Simulation summary

r2SCAN+rVV10 gives a surface W atom (bonded to 10 W, and to C of the adsorbate; level with the adsorbate-free surface's top heavy atom) beside the adsorbed product of the step SiMe3* → SiMe2* + Me* (earlier: SiMe3(NMe2) dissociates at its bond to NMe2) on uncovered (110) face of tungsten (adsorbed at a surface density of 0.88 × 10¹⁴ per cm²) (remark: the product may have lower forms) a shortest W-W bond distance of 2.67 Å, a longest W–W bond length of 3.20 Å and an interatomic distance of the W-C bond (substrate to adsorbate) of 2.25 Å.